Computed values

[r2SCAN+rVV10] EtOH adsorbed on Ge(111), with one Cl on each top Ge atom, coverage 0.80 per nm², intact: sum of the net atomic Bader charges over the adsorbate = 0.00 e, shift in the local vacuum level above the surface upon adsorption = 0.22 eV
[r2SCAN+rVV10] aniline adsorbed on fluorinated monoclinic ZrO2(001), with 7.5 bridging F per nm², adsorbed without dissociation, 0.93/nm²: sum of the net atomic Bader charges over the adsorbate = 0.12 e, shift in the local vacuum level above the surface upon adsorption = -0.71 eV